r2SCAN predicts that an O atom (bonded to 2 In and 1 Ga; 2.58 Å from the defect) at an O vacancy holding one H (charge -1; as H on metal; the missing O was bonded to 1 In and 3 Zn; nearest metals In at 1.4 Å, Zn at 2.2 Å, Zn at 2.4 Å, Zn at 3.0 Å and In at 3.2 Å) in amorphous InGaZnO4 (remark: such values missed their lab check; a learned potential made the glass; metals trap two of the electrons, and in HSE06 such forms are almost never as stable as charge +1; includes a lasting rearrangement of the glass) has a quadrupole coupling C_Q of ¹⁷O of 3.54 MHz and a field-gradient asymmetry η of 0.65. LAK on r2SCAN geometries gives an O atom (bonded to 4 In; 3.91 Å from the defect) at an O vacancy holding two H (charge 0; as two H on metals; the missing O was bonded to 3 In and 1 Ga; nearest metals Ga at 1.9 Å, In at 2.3 Å, In at 2.3 Å, In at 2.4 Å and In at 3.5 Å) in amorphous In-Ga-Zn oxide (In:Ga:Zn = 5:1:3) (remark: such values missed their lab check; a learned potential made the glass) a quadrupole coupling C_Q of ¹⁷O of 2.39 MHz. LAK on r2SCAN geometries gives an O atom (bonded to 3 In and 1 Zn; 2.85 Å from the defect) at interstitial H (charge -1; as H on metal; nearest metals Ga at 1.7 Å, In at 1.8 Å, Zn at 2.7 Å, In at 3.2 Å and In at 3.3 Å) in amorphous In-Ga-Zn oxide (In:Ga:Zn = 3:1:1) (remark: such values missed their lab check; a learned potential made the glass; usually not the lowest form at this charge) a quadrupole coupling C_Q of ¹⁷O of -1.52 MHz. r2SCAN gives an O atom (bonded to 4 In; 3.12 Å from the defect) at interstitial H (charge +1; as a hydroxyl; nearest metals Zn at 2.5 Å, Ga at 2.5 Å, In at 2.6 Å, Ga at 2.7 Å and In at 2.8 Å) in amorphous InGaZnO_x (In/Ga/Zn molar ratio 2/1/1) (remark: such values missed their lab check; a learned potential made the glass) a quadrupole coupling C_Q of ¹⁷O of 2.48 MHz and a field-gradient asymmetry η of 0.55. r2SCAN gives an O atom (bonded to 3 Zn; 2.98 Å from the defect) at an O vacancy (charge 0; the missing O was bonded to 4 Zn; nearest metals Zn at 1.5 Å, Zn at 1.9 Å, Zn at 2.2 Å, Zn at 2.3 Å and Zn at 3.3 Å) in amorphous In-Zn oxide (In:Zn = 1:3) (remark: such values missed their lab check; a learned potential made the glass; includes a lasting rearrangement of the glass) a quadrupole coupling C_Q of ¹⁷O of -3.73 MHz and a field-gradient asymmetry η of 0.62. HSE06 on r2SCAN geometries predicts that an O atom (bonded to 1 Ga and 2 Zn; to 1 Ga and 3 Zn without the defect; 3.33 Å from the defect) at an O vacancy (charge +2; the missing O was bonded to 1 In, 2 Ga and 1 Zn; nearest metals In at 2.2 Å, Ga at 2.2 Å, Ga at 2.4 Å, Zn at 3.1 Å and Ga at 3.2 Å) in amorphous InGaZnO_x (In/Ga/Zn molar ratio 4/2/3) (remark: such values missed their lab check; a learned potential made the glass; the structure isn't a minimum in HSE06) has a quadrupole coupling C_Q of ¹⁷O of 4.18 MHz. r2SCAN gives an O atom (bonded to 1 In, 1 Ga and 1 Zn; 2.34 Å from the defect) at interstitial H (charge -1; as H on metal; nearest metals Ga at 1.6 Å, Zn at 1.9 Å, Zn at 2.3 Å, In at 3.0 Å and Zn at 3.2 Å) in amorphous InGaZnO_x (In/Ga/Zn molar ratio 1/1/2) (remark: such values missed their lab check; a learned potential made the glass; usually not the lowest form at this charge; includes a lasting rearrangement of the glass) a quadrupole coupling C_Q of ¹⁷O of 6.31 MHz and a field-gradient asymmetry η of 0.11. LAK on r2SCAN geometries predicts that an O atom (of a hydroxyl; neighbours In at 2.18 Å (which has 6 O), In at 2.23 Å (6 O), In at 2.30 Å (5 O); H at 0.994 Å; 0.99 Å from the defect) at interstitial H (charge -1; as a hydroxyl; nearest metals In at 2.7 Å, In at 2.7 Å, In at 2.7 Å, In at 2.8 Å and In at 2.9 Å) in non-crystalline In-Ga oxide of metal composition In:Ga = 3:1 (remark: such values missed their lab check; a learned potential made the glass; it may ionize in a larger cell; metals trap two of the electrons, and in HSE06 such forms are almost never as stable as charge +1) has a quadrupole coupling C_Q of ¹⁷O of -4.50 MHz and a field-gradient asymmetry η of 0.28. LAK on r2SCAN geometries gives an O atom (bonded to 4 Zn at 1.90 to 2.03 Å) in non-crystalline In-Zn oxide of metal composition In:Zn = 1:5 (defect-free quenched configuration #1) (remark: such values missed their lab check; a learned potential made the glass) a quadrupole coupling C_Q of ¹⁷O of -1.07 MHz. LAK on r2SCAN geometries predicts that an O atom (bonded to 3 In and 1 Ga at 1.95 to 2.31 Å) in amorphous InGaZnO_x (In/Ga/Zn molar ratio 4/1/1) (defect-free quenched configuration #2) (remark: such values missed their lab check; a learned potential made the glass) has a quadrupole coupling C_Q of ¹⁷O of -1.79 MHz. r2SCAN predicts that an O atom (neighbours Zn at 2.06 Å (which has 4 O), In at 2.11 Å (5 O), In at 2.13 Å (5 O), In at 2.15 Å (6 O); 2.65 Å from the defect) at an O vacancy holding one H (charge +1; as H on metal; the missing O was bonded to 3 In and 1 Zn; nearest metals Zn at 2.0 Å, In at 2.2 Å, In at 2.2 Å, In at 2.7 Å and Zn at 3.3 Å) in amorphous In-Zn oxide (In:Zn = 1:1) (remark: such values missed their lab check; a learned potential made the glass; the sign means little, as η is near 1) has a quadrupole coupling C_Q of ¹⁷O of 2.65 MHz and a field-gradient asymmetry η of 0.95. HSE06 on r2SCAN geometries predicts that an O atom (bonded to 2 Ga and 1 Zn; 3.73 Å from the defect) at an O vacancy (charge 0; the missing O was bonded to 1 In and 1 Ga; nearest metals Ga at 1.6 Å, In at 1.7 Å, Ga at 2.8 Å, Zn at 3.0 Å and Ga at 3.7 Å) in amorphous InGaZnO_x (In/Ga/Zn molar ratio 1/4/1) (remark: such values missed their lab check; a learned potential made the glass) has a quadrupole coupling C_Q of ¹⁷O of 5.02 MHz. r2SCAN predicts that an O atom (bonded to 1 In, 1 Ga and 2 Zn; 3.49 Å from the defect) at interstitial H (charge +1; as a hydroxyl; nearest metals Ga at 2.3 Å, Ga at 2.5 Å, Ga at 2.5 Å, In at 2.6 Å and Zn at 3.0 Å) in amorphous In-Ga-Zn oxide (In:Ga:Zn = 2:2:1) (remark: such values missed their lab check; a learned potential made the glass) has a quadrupole coupling C_Q of ¹⁷O of 2.73 MHz and a field-gradient asymmetry η of 0.81. HSE06 on r2SCAN geometries predicts that an O atom (neighbours Ga at 1.92 Å (which has 5 O), In at 2.15 Å (4 O), In at 2.16 Å (6 O), In at 2.31 Å (6 O); 2.29 Å from the defect) at an O vacancy holding one H (charge +1; as H on metal; the missing O was bonded to 3 In; nearest metals In at 1.9 Å, In at 2.2 Å, In at 2.8 Å, In at 3.3 Å and In at 3.6 Å) in amorphous InGaZnO_x (In/Ga/Zn molar ratio 10/1/1) (remark: such values missed their lab check; a learned potential made the glass) has a quadrupole coupling C_Q of ¹⁷O of -1.62 MHz and a field-gradient asymmetry η of 0.41. HSE06 on r2SCAN geometries predicts that an O atom (bonded to 3 In; 3.73 Å from the defect) at an O vacancy holding one H (charge +1; as H on metal; the missing O was bonded to 3 In; nearest metals In at 2.0 Å, In at 2.0 Å, In at 2.2 Å, Ga at 3.5 Å and Zn at 3.7 Å) in amorphous In-Ga-Zn oxide (In:Ga:Zn = 3:1:2) (remark: such values missed their lab check; a learned potential made the glass) has a quadrupole coupling C_Q of ¹⁷O of 4.30 MHz.